Calculated properties

GaSb system at a strain level of +1.6 percent | golden rule on k·p from HSE with spin-orbit coupling, exact exchange interpolated by composition | radiative coefficient B 2.38 10⁻¹⁰ cm³/s
AlGaIn2Sb4 at −1.2% strain | VASP (mBJ) | radiative coefficient B 0.906 10⁻¹⁰ cm³/s | log10 of the direct electron Auger coefficient Cn -29.80 cm⁶/s | height of the lowest X or L valley -0.0431 eV